Crystal, Case, Functional, Remark, Vertical charge transition level above the GaAs VBM (charge 0 → +1) [eV], Lattice relaxation energy following the vertical 0 → +1 transition [eV], ΔQ (+1/0) [amu^½ Å]
O vacancy near the HfO2/Ga-terminated GaAs(001) interface, "3.5 Å into the amorphous HfO2 from interface 2, the lower cation-terminated (001) face of GaAs against HfO2, at a site bonded to 2 Hf", HSE, one site in one model; one charge is only metastable; this method missed its lab check; includes rebonding, 0.77, 1.25, 7.2